{"compound": "freestanding ZnO thin film with (10-10) orientation and 6 cation layers derived from the wurtzite structure (P63mc)", "system": "2×1 lateral cell (34 Å²), no adsorbates, 1 substitutional Be at Zn sites, dopants in the film centre", "method": "r2SCAN on r2SCAN+rVV10 geometries", "remark": "not checked against measurements", "solution energy (taking up wurtzite BeO and giving off wurtzite ZnO) [eV per Be]": 0.473, "absolute difference in vacuum-level step between the doped and undoped films [eV]": 0.08}